When a chlorine-for-sulfur substitution in monoclinic B2 S6 Sr3 [C2/c] (8f site at (0.22, 0.31, 0.78)) is calculated with HSE06 hybrid DFT, the transition level above valence band (+1/-1) is 2.50 eV and the transition level below conduction band (+1/-1) is 0.80 eV.

We ran r2SCAN with HSE06 band edges on a magnesium-on-germanium antisite defect in cubic Ge1 Mg6 O8 [Fm3̄m] (remark: further charges may be stable) and found that its emission width at 300 K (electron capture at charge -1) is 0.72 eV.

We ran r2SCAN with HSE06 band edges on a molybdenum-for-arsenic substitution in monoclinic Ag1 As1 O5 Sn1 [C2/c] (remark: further charges may be stable) and found that its transition level above valence band (+1/0) is 2.00 eV and its transition level below conduction band (+1/0) is 0.29 eV.

When the (101) surface of MgZnTe2 [I-42d] (ending in half a plane of Te over Mg) is calculated with r2SCAN+rVV10, the filled surface states above valence top is 0.11 eV and the tensile surface stress averaged over directions is 0.1 N/m.

We ran HSE06 hybrid DFT on the aluminum vacancy in tetragonal Ag1 Al2 Cu1 S4 [I4̄2m] and found that its transition level above valence band (+1/0) is 0.17 eV, its transition level below conduction band (+1/0) is 2.41 eV, its transition level above valence band (-2/-3) is 1.43 eV and its transition level below conduction band (-2/-3) is 1.15 eV.

When the oxygen vacancy in orthorhombic dimagnesium silicate (Mg₂SiO₄) [Cmc2₁] (4a position with (x, y, z) = (0, 0.29, 0.64)) is calculated with r2SCAN with HSE06 band edges (remark: further charges may be stable), the transition level above valence band (+2/+1) is 3.79 eV, the transition level below conduction band (+2/+1) is 2.96 eV, the transition level above valence band (+1/0) is 4.06 eV and the transition level below conduction band (+1/0) is 2.68 eV.

We ran r2SCAN with HSE06 band edges on Cl on O's site in tetragonal SrHfO3 [I4/mcm] (site 4a at 0 0 0.25, in the growth that favours it most) (remark: The perfect crystal gains by a distortion that a defect or a carrier set off in another calculation, so it is probably unstable at 0 K, and these numbers are for the undistorted form) and found that its formation energy with Fermi level at valence band top (charge +1) is -2.20 eV, its formation energy with Fermi level at valence band top (charge 0) is 3.51 eV and its formation energy with Fermi level at valence band top (charge -1) is 9.57 eV.

We ran HSE06 hybrid DFT on a (100) slab of orthorhombic silver fluoborate (AgBF₄) [Pnma] (F termination above 2 F (out of 3 F), B, F (out of 3 F), Ag and F, from the bulk band edges) and found that its electron affinity is 5.11 eV.

When the hydrogen interstitial in wurtzite indium monophosphide [P6₃mc] is calculated with r2SCAN+rVV10 with HSE06 band edges, the transition level above valence band (+1/-1) is 1.14 eV and the transition level below conduction band (+1/-1) is 0.34 eV.

We ran PBE0 on the hydrogen interstitial next to a nitrogen-for-oxygen substitution in rutile germanium(IV) oxide (remark: N_O–H_i(+4) may not be converged) and found that its metastable transition level above valence band (+5/+4) is 0.46 eV.

When the nitrogen vacancy next to an aluminum-for-silicon substitution in sinoite (disilicon dinitride oxide) is calculated with r2SCAN meta-GGA (remark: Al_Si–v_N(+2) can rearrange into a lower defect; Al_Si–v_N can rearrange into a lower defect), the transition level above valence band (+2/0) is 0.22 eV.

When the (01-12) surface of Ba3MnNb2O9 [P-3m1] (ending in half a plane of O over BaNbO, from the bulk band edges) is calculated with r2SCAN+U, the ionization energy is 4.40 eV.